Calculated properties

[DFT (PBEsol)] SrCrS2 (P4/nmm), at the lattice parameters of BaCrS2: magnetization M = 0.99 μB/atom
[BEEF-vdW] ScTaRuIn (P4mm): mean atomic volume = 19.1 A^3/atom